AlH3–N(CH3)3 bond cleavage in adsorbed AlH3(N(CH3)3) on Mo(110) precovered by 8.0 Cl/nm², giving AlH3* + N(CH3)3*, lateral cell area: 1.12 nm² by harmonic transition-state theory on optB88-vdW//rev-vdW-DF2 (remark: the same calculation in rev-vdW-DF2 missed its lab check on clean surfaces' barriers; the barrier may be too high, as the path starts above the reactants' lowest state; the layer rearranges into a higher form than its reference, and a lower one may exist; only an estimate, as no saddle converged; may be too fast, as any rise to the separated fragments isn't counted) → log10 of the probability of reaction per impinging gas molecule at 300 °C, provided the layer does not block it -8.5
reaction RhCp(CO)2* → RhCp(CO)* + CO* on Rh(211) precovered with 11.2 H per nm², lateral cell area: 1.78 nm² by harmonic transition-state theory on optB88-vdW//rev-vdW-DF2 (remark: the same calculation in rev-vdW-DF2 missed its lab check on clean surfaces' barriers; may be too fast, as any rise to the separated fragments isn't counted) → log10 of the probability of reaction per impinging gas molecule at 300 °C, provided the layer does not block it 0.0
decomposition of surface-bound N2H4 to surface-bound NH2NH and H on Ru(10-15) with 8.9 coadsorbed NH per nm², lateral cell area: 1.35 nm² by harmonic transition-state theory on RPBE//rev-vdW-DF2 (remark: any barrier to entering the layer is left out) → log10 of the probability of reaction per impinging gas molecule at 300 °C, provided the layer does not block it -12.6